At the rev-vdW-DF2 level, the reaction MoO2Br2* → MoO2Br* + Br* on Si-terminated tetragonal MoSi2(112) precovered with 12.1 O per nm² (1.24 nm² cell) (remark: this method puts whole depositions too far uphill; the surface itself rearranges; the layer rearranges into a higher form than its reference, and a lower one may exist; it may split as it lands; the layer has a lower arrangement that the search missed; may include a further rebuilding of the surface) shows a ΔE_rxn (species adsorbed separately) of -0.20 eV.
According to optB88-vdW//rev-vdW-DF2, Al(acac)(CH3)(ads) → Al(CH3)(ads) + acac(ads) on Ru(10-11) (acac: acetylacetonate) (remark: this method puts whole depositions too far uphill) has a ΔE_rxn (species adsorbed separately) of 0.47 eV.